The (100) surface of AlSc₃Mn₂O₈ (space group P4₃32) was studied in r²SCAN+U, where its surface energy γ equals 1.29 J m-2.

Within r²SCAN+rVV10, the (001) surface of MgCu₂Cs₂I₆ (space group P2₁/m) is found to have a surface energy γ of 0.17 J m-2.

The (110) surface of AlGaZnSiN₄ (space group Pc) was studied in r²SCAN, where its surface energy γ equals 1.93 J m-2.

The (0001) surface of GaCuLa₄As₂F₂ (space group P6₃/mmc) was studied in r²SCAN, where its surface energy γ equals 0.58 J m-2.

The (20-1) surface of Lu2O2(CO3) (space group C2/c) was studied in r²SCAN (remark: may be polar), where its surface energy γ equals 1.21 J m-2.

The (001) surface of AlGaMgO₄ (space group Imma) was studied in r²SCAN (remark: may be polar), where its surface energy γ equals 2.26 J m-2.

The (221) surface of NiCu₃O₆ (space group Cmmm) was studied in r²SCAN, where its surface energy γ equals 0.96 J m-2.

The (010) surface of AlNaGe₂P₄ (space group Pc) was studied in r²SCAN, where its surface energy γ equals 0.44 J m-2.